DFT-r2SCAN run on Ti2CN in #194 finished: theoretical bandgap = 0.00 eV
DFT-HSE06 run on CaHSI in #186 finished: theoretical bandgap = 4.76 eV
DFT-HSE06 run on PdIF in #7 finished: theoretical bandgap = 1.23 eV
DFT-HSE06 run on rubidium germanium iodide (RbGeI3) in #221 finished: theoretical bandgap = 0.77 eV
DFT-HSE06 run on LiLu3O5 in #5 finished: theoretical bandgap = 5.89 eV
DFT-HSE06 run on As2SeS2 in #36 finished: theoretical bandgap = 2.16 eV [expt.: As2SeS2 (amorphous): optical gap = 2.1 eV]
r2SCAN+U run on Sr4Mn4O11 in #65 finished: theoretical bandgap = 0.00 eV
DFT-HSE06 run on Mn3Fe2Se6 in #5 finished: theoretical bandgap = 1.65 eV